DFT results

cubic Cs1 O2 Rb3 (space group Pn-3m, no. 224)
functional: r²SCAN+rVV10
electron density of states mass: 0.37 m_e
effective density of conduction states at 300 K: 5.5e+18 per cm³
distance to the next conduction band: 0.71 eV
hole mass: 3.4 m_e
hole density of states mass: 6.2 m_e
effective density of valence states at 300 K: 3.9e+20 per cm³